When Ce3NiGe2 (space group Pnma) is calculated with r2SCAN meta-GGA, the Ni–Ge nearest-neighbor distance is 2.53 Å, the Ce–Ni nearest-neighbor distance is 2.92 Å and the Ce–Ge nearest-neighbor distance is 3.03 Å. We ran r2SCAN+U on AgNiNpO6 (space group No. 163) and found that its Ni–O nearest-neighbor distance is 2.00 Å, its Np–O nearest-neighbor distance is 2.01 Å and its Ag–O nearest-neighbor distance is 2.22 Å. When Y2Sc3S6 (space group No. 12) is calculated with r2SCAN meta-GGA, the Sc–S nearest-neighbor distance is 2.59 Å and the Y–S nearest-neighbor distance is 2.71 Å. When L11 PdPt is calculated with r2SCAN meta-GGA, the smallest palladium–palladium separation d_min is 2.76 Å and the smallest platinum–platinum separation d_min is 2.76 Å. When MoMnP2 (space group No. 194) is calculated with r2SCAN meta-GGA, the Mn–P nearest-neighbor distance is 2.38 Å and the Mo–P nearest-neighbor distance is 2.46 Å. When Hf2FeIn (space group P4/mmm) is calculated with r2SCAN meta-GGA, the Hf–Fe nearest-neighbor distance is 2.75 Å and the Hf–In nearest-neighbor distance is 3.08 Å. When Li3Pa2USe6 (space group No. 12) is calculated with r2SCAN meta-GGA, the Li–Se nearest-neighbor distance is 2.74 Å, the Pa–Se nearest-neighbor distance is 2.91 Å and the U–Se nearest-neighbor distance is 2.91 Å. We ran r2SCAN meta-GGA on La3Zn4Ge2 (space group No. 12) and found that its smallest zinc–zinc separation d_min is 2.53 Å, its Zn–Ge nearest-neighbor distance is 2.56 Å and its La–Zn nearest-neighbor distance is 3.13 Å. When SrYNpO6 (space group No. 163) is calculated with r2SCAN meta-GGA, the Np–O nearest-neighbor distance is 2.01 Å, the Y–O nearest-neighbor distance is 2.26 Å and the Sr–O nearest-neighbor distance is 2.57 Å. We ran r2SCAN+U on MgFeO3 (space group No. 148) and found that its Fe–O nearest-neighbor distance is 1.90 Å and its Mg–O nearest-neighbor distance is 2.03 Å. When CsRb3Zn2F9 (space group P-3m1) is calculated with r2SCAN meta-GGA, the Zn–F nearest-neighbor distance is 1.92 Å, the Rb–F nearest-neighbor distance is 2.86 Å and the Cs–F nearest-neighbor distance is 2.87 Å. We ran r2SCAN+rVV10 on CuAt (space group No. 87) and found that its smallest copper–copper separation d_min is 2.45 Å and its Cu–At nearest-neighbor distance is 2.70 Å. When Sr3Ga2GeSi (space group No. 44) is calculated with r2SCAN meta-GGA, the smallest gallium–gallium separation d_min is 2.44 Å, the Ga–Si nearest-neighbor distance is 2.50 Å, the Ga–Ge nearest-neighbor distance is 2.54 Å, the Sr–Ga nearest-neighbor distance is 3.27 Å and the Sr–Ge nearest-neighbor distance is 3.29 Å. We ran r2SCAN meta-GGA on Sc3CuN (space group No. 63) and found that its Sc–N nearest-neighbor distance is 2.23 Å and its Sc–Cu nearest-neighbor distance is 2.73 Å. When Sr2LaMn2O7 (space group No. 107) is calculated with r2SCAN+U, the Mn–O nearest-neighbor distance is 1.89 Å, the La–O nearest-neighbor distance is 2.35 Å and the Sr–O nearest-neighbor distance is 2.48 Å. We ran r2SCAN meta-GGA on ScGa (space group No. 123) and found that its Sc–Ga nearest-neighbor distance is 2.93 Å.